Task: estimate the r2SCAN result for Co substitution for Cu at the (112)[1-10] symmetric tilt GB in CuAl2 (θ phase) (solute at the most compressed Cu site of the GB, 1 atom per 0.83 nm²) (remark: not checked against measurements).
Answer: E_seg relative to a substitutional site in bulk CuAl2 (negative if bound) -0.35 eV